Computed values

## trigonal AlBGa4P6 (P3m1)
r2SCAN0 results
calculated band gap Eg: 2.4 eV

## Sr2Rh2Fe (Immm)
PBEsol+DMFT results
remark: not the ground state
calculated band gap Eg: 0.0 eV

## orthorhombic Li3PSe4 (Pmn21), -1.6% biaxial strain in the (010) plane
rMS-RPBEl results
calculated band gap Eg: 2.4 eV

## trigonal NSc6 (P-31m)
WC results
calculated band gap Eg: 0.0 eV

## Cu5Al6 (Immm)
HSE12s results
calculated band gap Eg: 0.0 eV

## orthorhombic CdSb2Sn (Fdd2)
LDA results
calculated band gap Eg: 0.0 eV

## monoclinic BiPdPt2Te (P21/m)
HSE06 results
calculated band gap Eg: 0.0 eV

## monoclinic Cl4F2SnTl2 (C2/m), -1% biaxial strain in the (001) plane
HSE06 results
calculated band gap Eg: 3.9 eV

## K2BaIrO4 (I-4m2), +2% biaxial strain in the (001) plane
optB88-vdW results
calculated band gap Eg: 0.4 eV

## triclinic C52H46Se4 (P-1)
HSE06+D3 results
calculated band gap Eg: 2.7 eV

## BaSnF6 (Fm-3m), +1.6% biaxial strain in the (111) plane, other dimensions held
PBEsol+D3(BJ) results
calculated band gap Eg: 5.7 eV

## triclinic NaC9H7O7 (P-1), -1% uniaxial strain along [001]
LDA results
calculated band gap Eg: 3.2 eV